According to DFT (PBEsol), Ga5P4Sb in Imm2 has a hole conductivity effective mass (directional harmonic mean) of 0.273 m0, a Hill-averaged shear modulus G<sub>H</sub> of 47.34 GPa, a polycrystalline Young's modulus (Hill) of 117.6 GPa, a ν<sub>H</sub> of 0.242 and a Vickers hardness predicted by an empirical model of 7.148 GPa.